Simulation summary

Formula  Space group  System  Method  Remark  Result
rhombohedral CuSiTe$_{3}$  R$\bar{3}$, no. 148  -  HSE06+D3(BJ)  -  DOS within ~0.4 eV of E$_{F}$ 0.454 states/eV per atom
rhombohedral KAsF$_{6}$  R$\bar{3}$, no. 148  lattice parameters set to KPF$_{6}$ values  HSE06  -  calculated band gap 8.29 eV
Zr6AuP2  P-62m  -  rMS-RPBEl  doubtful: it includes the strain energy of another functional's geometry  formation energy -0.84 eV atom⁻¹
orthorhombic MgCd$_{3}$SeTe$_{3}$  Amm2, no. 38  -  PBEsol  -  incompressibility 42 GPa
Zn3S2Se  R3m  +4.5% biaxial strain in the (0001) plane  Stillinger-Weber (force field)  -  strain energy E$_{s}$ 34.70 meV/atom; mean in-plane stress σ$_{∥}$ (positive = tensile) 5.908 GPa
trigonal YCu$_{2}$P$_{2}$  P$\bar{3}$m1, no. 164  -  r2SCAN  -  crystallographic density D$_{x}$ 5.487 g cm⁻³; average nearest-neighbor distance ⟨d$_{NN}$⟩ 2.432 Å; cell parameter a 3.894 Å; c 6.406 Å; average Y-site bond length (6 nearest neighbors) 2.824 Å
hexagonal CaRhP  P$\bar{6}$m2, no. 187  -  HSE06  doubtful  DOS within ~0.2 eV of E$_{F}$ 0.641 states/eV per atom
tetragonal Ba$_{2}$CuAl$_{7}$  P$\bar{4}$m2, no. 115  -  r2SCAN  -  V/N 23.0 Å^3/atom
rhombohedral CdHgSeTe  R3m, no. 160  biaxially strained by +2% in the (0001) plane  r2SCAN  -  V/N 33.0 Å^3/atom
Pt4Al3Ga  Im-3m  -  LDA  doubtful: it includes the strain energy of another functional's geometry  formation energy -0.82 eV atom⁻¹
cubic NbPt$_{3}$  Pm$\bar{3}$m, no. 221  biaxially strained by +1% in the (001) plane  CHGNet 0.3.0 (machine-learned potential)  without LO-TO splitting  highest phonon wavenumber at q = 0 (without LO–TO splitting) 102 cm-1
Au2In2Sb  P-3m1  -4.5% uniaxial strain along [11-20]  PBEsol  -  DOS within ~0.2 eV of E$_{F}$ 0.391 states/eV per atom
TiF  R-3m  at 6 GPa  rVV10  without LO-TO splitting  highest phonon wavenumber at q = 0 (without LO–TO splitting) 542 cm-1
orthorhombic GeSi$_{5}$  Imm2, no. 44  under uniaxial strain of +3% in the [001] direction, other dimensions fixed  sX-LDA  -  calculated band gap 0.66 eV
tetragonal W$_{2}$Nb$_{2}$GeSi$_{7}$  P4mm, no. 99  -  PBEsol  -  wavenumber of the lowest-lying optical phonon at the Brillouin zone centre (negative if imaginary) 87.46 cm-1; basal-plane resistivity due to electron-phonon scattering at room temperature 12.49 μΩ·cm; phonon-limited resistivity along the c axis at room temperature 46.52 μΩ·cm; electron-phonon coupling constant λ 0.191; conduction-electron mean free path at room temperature 13.12 nm
Ti$_{2}$CSi MAX phase  -  -  PBEsol  -  formation energy -0.90 eV atom⁻¹